Computed values

delta′-NbN in P63/mmc, -0.8% uniaxial strain along [0001]; SevenNet-l3i5 (machine-learned potential); energy relative to the unstrained cell 0.831 meV/atom; uniaxial stress, positive in tension -2.915 GPa
SrYPt$_{2}$Zn in F222, No. 22; DFT (r2SCAN); volume 22.9 Å³ per atom
Sr4PtAu in P4/mmm; DFT (r2SCAN); formation energy -0.63 eV per atom
AlInSbBi in Pmm2, No. 25; hybrid DFT (HSE06); calculated band gap 0.19 eV